Computed values

With HSE06 on r2SCAN+rVV10 geometries, we obtain for the 180° domain wall on (010) in polar orthorhombic (Pca21) Hf0.5Zr0.5O2 (with the tetragonal pattern reversed and the polar layers in register, which is locally Pbca, cations ordered in planes that alternate along c, at -2% biaxial strain across the polar axis) (remark: not checked against measurements) a calculated band gap (of a single domain, on the supercell's k-mesh) of 5.6 eV, a calculated band gap (with the walls, on the supercell's k-mesh) of 5.6 eV, a VBM position relative to the single-domain VBM of -0.01 eV and a conduction band minimum relative to that of a single domain of -0.03 eV.

With HSE06 on r2SCAN+rVV10 geometries, we obtain for wurtzite GaN with Sc on 8.33% of the cation sites ((0001) film at -2% biaxial strain, one quasi-random Ga44Sc4N48 cell, lowest unconstrained path found for polarization reversal in 48 formula units) a calculated band gap (at the transition state) of 3.5 eV.

Calculations on antipolar orthorhombic (Pbca) Hf0.5Zr0.5O2 with La on 6.25% of the cation sites and compensating vacancies on 1.56% of the O sites (clamped to the polar phase's (111) plane at +3% biaxial strain, in its own lowest orientation, one quasi-random Hf15Zr15La2O63 cell) with HSE06 on r2SCAN+rVV10 geometries (remark: not checked against measurements) yield a calculated band gap (counting any defect levels) of 5.4 eV.

Calculations on Pca2₁ HfO2 with La on 6.25% and Ta on 6.25% of the cation sites (fully relaxed Hf28La2Ta2O64 supercell, one special quasi-random structure) with LDA (remark: not checked against measurements) yield a calculated band gap (counting any defect levels) of 3.6 eV.

Calculations on tetragonal (P42/nmc) HfO2 with Gd on 6.25% of the cation sites and compensating vacancies on 1.56% of the O sites (clamped to the polar phase's (111) plane at -2% biaxial strain, in its own lowest orientation, one quasi-random Hf30Gd2O63 cell) with HSE06 on r2SCAN+rVV10 geometries (remark: not checked against measurements; the tetragonal cell is distorted, and is tetragonal only on average; 4f levels left out) yield a calculated band gap (counting any defect levels) of 6.0 eV.

Calculations on polar orthorhombic (Pca21) ZrO2 with N on 3.12% of the anion sites and compensating vacancies on 1.56% of the O sites (unstrained Zr32O61N2 supercell) with HSE06 on r2SCAN+rVV10 geometries (remark: not checked against measurements) yield a calculated band gap (counting any defect levels) of 4.6 eV.

With r2SCAN+rVV10, we obtain for Gd-doped, O-deficient tetragonal Hf0.5Zr0.5O2 (P42/nmc) with Gd on 12.5% of cation sites and compensating vacancies on 3.12% of O sites (fully relaxed Hf14Zr14Gd4O62 supercell, one special quasi-random structure) (remark: not checked against measurements; the tetragonal cell is distorted, and is tetragonal only on average; nearer to cubic than to tetragonal; 4f levels left out) a calculated band gap (counting any defect levels) of 4.4 eV.

Calculations on antipolar orthorhombic Pbca Hf0.5Zr0.5O2 with an aluminum cation fraction of 6.25% and a compensating oxygen-vacancy concentration of 1.56% of O sites (in-plane lattice fixed to the polar phase's (001) plane at -3% biaxial strain, most stable orientation of this phase, one Hf15Zr15Al2O63 special quasirandom structure) with HSE06 on r2SCAN+rVV10 geometries (remark: not checked against measurements) yield a calculated band gap (counting any defect levels) of 5.3 eV.

With HSE06 on r2SCAN+rVV10 geometries, we obtain for layer-ordered wurtzite AlN with B on 16.7% of cation sites, filling one basal plane after the next adjacent one (unstrained Al40B8N48 supercell) (remark: this method missed its lab check) a calculated band gap (counting any defect levels) of 4.6 eV.

Calculations on antipolar orthorhombic (Pbca) ZrO2 with Nb on 3.12% of the cation sites and N on 1.56% of the anion sites (stress-free, one quasi-random Zr31NbO63N cell) with HSE06 on r2SCAN+rVV10 geometries (remark: not checked against measurements) yield a calculated band gap (counting any defect levels) of 4.5 eV.

Calculations on the non-polar Pbcn phase of HfO2 with 3.12% of the cations replaced by Y and 3.12% by Ta (fully relaxed Hf30YTaO64 supercell, one special quasi-random structure) with HSE06 on r2SCAN+rVV10 geometries (remark: not checked against measurements) yield a calculated band gap (counting any defect levels) of 6.0 eV.

Calculations on Ti-doped polar orthorhombic HfO2 (Pca2₁) with Ti on 12.5% of cation sites ((001)-oriented film at +2% biaxial strain, single Hf28Ti4O64 special quasirandom structure) with r2SCAN+rVV10 (remark: not checked against measurements) yield a calculated band gap (counting any defect levels) of 3.4 eV.

Calculations on the 180° domain wall on (110) in polar orthorhombic (Pca21) ZrO2 (with the tetragonal pattern reversed and the polar layers shifted by half a cell) with r2SCAN+rVV10 (remark: not checked against measurements) yield a calculated band gap (of a single domain, on the supercell's k-mesh) of 4.4 eV, a calculated band gap (with the walls, on the supercell's k-mesh) of 4.2 eV, a VBM position relative to the single-domain VBM of 0.17 eV and a conduction band minimum relative to that of a single domain of -0.06 eV.

With HSE, we obtain for aluminum- and fluorine-doped tetragonal Hf0.5Zr0.5O2 (space group P42/nmc) with Al on 12.5% of the cation sites and F on 6.25% of the anion sites (fully relaxed Hf14Zr14Al4O60F4 supercell, one special quasi-random structure) (remark: not checked against measurements; the tetragonal cell is distorted, and is tetragonal only on average) a calculated band gap (counting any defect levels) of 5.9 eV.

With HSE06 on r2SCAN+rVV10 geometries, we obtain for Ge-doped monoclinic Hf0.5Zr0.5O2 (P21/c) with 6.25% of cation sites substituted (in-plane lattice fixed to the polar phase's (111) plane at 0% biaxial strain, most stable orientation of this phase, one Hf15Zr15Ge2O64 special quasirandom structure) (remark: not checked against measurements; the monoclinic phase is strongly distorted) a calculated band gap (counting any defect levels) of 5.6 eV.

Calculations on MoF3 (molybdenum trifluoride) (R-3c) with RPBE//rev-vdW-DF2 (remark: has imaginary modes; open d shells are described poorly without a U; on a k-mesh that can miss the band edges) yield a calculated band gap of 1.8 eV.